Relaxed structures from a DFT study of the etch step F2(g) → 2 F (each on 2 Zn) (F2 breaking its F-F bond) on bare wurtzite ZnO(10-10)

They can include metastable forms, forms that only their symmetry keeps from distorting, and reference structures, such as a clean host or a free molecule. Many lattices were held, and may come from another functional. Learned potentials proposed many of the starting structures, and made any amorphous part.

A slab (2 F, 64 O and 64 Zn atoms), relaxed in r2SCAN+rVV10 with the first 64 atoms held:
130
Lattice="12.9027 0 0 0 10.3924 0 0 0 25" pbc="T T F"
O 1.611 1.972 6
O 4.837 1.972 6
O 8.062 1.972 6
O 11.288 1.972 6
O 1.611 7.168 6
O 4.837 7.168 6
O 8.062 7.168 6
O 11.288 7.168 6
Zn 1.607 0.163 6.344
Zn 4.833 0.163 6.344
Zn 8.059 0.163 6.344
Zn 11.284 0.163 6.344
Zn 1.607 5.359 6.344
Zn 4.833 5.359 6.344
Zn 8.059 5.359 6.344
Zn 11.284 5.359 6.344
Zn 3.224 2.578 6.815
Zn 6.45 2.578 6.815
Zn 9.675 2.578 6.815
Zn 12.901 2.578 6.815
Zn 3.224 7.774 6.815
Zn 6.45 7.774 6.815
Zn 9.675 7.774 6.815
Zn 12.901 7.774 6.815
O 3.22 4.541 6.964
O 6.446 4.541 6.964
O 9.671 4.541 6.964
O 12.897 4.541 6.964
O 3.22 9.737 6.964
O 6.446 9.737 6.964
O 9.671 9.737 6.964
O 12.897 9.737 6.964
O 0.003 1.941 8.765
O 3.228 1.941 8.765
O 6.454 1.941 8.765
O 9.68 1.941 8.765
O 0.003 7.137 8.765
O 3.228 7.137 8.765
O 6.454 7.137 8.765
O 9.68 7.137 8.765
Zn -0.001 5.179 8.878
Zn 3.225 5.179 8.878
Zn 6.45 5.179 8.878
Zn 9.676 5.179 8.878
Zn -0.001 10.376 8.878
Zn 3.225 10.376 8.878
Zn 6.45 10.376 8.878
Zn 9.676 10.376 8.878
Zn 1.616 2.556 9.675
Zn 4.841 2.556 9.675
Zn 8.067 2.556 9.675
Zn 11.293 2.556 9.675
Zn 1.616 7.752 9.675
Zn 4.841 7.752 9.675
Zn 8.067 7.752 9.675
Zn 11.293 7.752 9.675
O 1.612 4.53 9.758
O 4.838 4.53 9.758
O 8.064 4.53 9.758
O 11.289 4.53 9.758
O 1.612 9.726 9.758
O 4.838 9.726 9.758
O 8.064 9.726 9.758
O 11.289 9.726 9.758
O 1.621 1.913 11.51
O 1.626 7.116 11.548
O 4.847 1.939 11.56
O 11.292 1.935 11.557
O 8.072 1.966 11.624
Zn 1.623 5.144 11.633
Zn 4.861 5.14 11.643
Zn 8.076 5.135 11.648
Zn 11.285 5.141 11.641
O 4.867 7.121 11.555
O 8.076 7.123 11.562
O 11.285 7.121 11.555
Zn 1.621 10.346 11.659
Zn 4.826 10.362 11.654
Zn 8.072 10.382 11.65
Zn 11.314 10.359 11.653
Zn 0.011 7.748 12.436
Zn 3.242 7.749 12.436
Zn 6.468 7.787 12.447
Zn 9.686 7.784 12.448
Zn 0.036 2.556 12.471
Zn 3.199 2.557 12.479
O 0.004 4.53 12.504
O 3.237 4.531 12.507
Zn 6.414 2.552 12.555
Zn 9.729 2.551 12.555
O 6.465 4.523 12.552
O 9.682 4.522 12.554
O 0.008 9.696 12.552
O 3.231 9.698 12.557
O 9.685 9.748 12.567
O 6.456 9.751 12.567
O 0.104 1.901 14.258
O 3.137 1.905 14.271
O 0.012 7.028 14.325
O 3.24 7.03 14.327
O 6.47 7.097 14.358
O 9.684 7.093 14.357
Zn 0.04 0.015 14.515
Zn 3.198 0.016 14.52
Zn 6.421 0.003 14.525
Zn 9.722 0.004 14.523
O 6.363 1.967 14.501
O 9.787 1.967 14.5
Zn 0.04 5.034 14.453
Zn 3.209 5.038 14.456
Zn 6.439 5.11 14.489
Zn 9.712 5.105 14.492
Zn 8.075 2.677 15.021
Zn 1.626 7.835 14.951
Zn 4.824 7.881 14.953
Zn 8.079 7.942 14.956
Zn 11.33 7.878 14.951
O 1.624 4.452 15.265
O 4.837 4.504 15.259
O 8.074 4.52 15.278
O 11.315 4.502 15.264
O 1.618 9.64 15.274
O 4.812 9.693 15.273
O 11.33 9.691 15.269
O 8.072 9.763 15.271
Zn 4.624 2.614 15.379
Zn 11.535 2.614 15.373
Zn 1.629 2.546 15.654
F 3.295 2.282 16.777
F 12.87 2.263 16.766
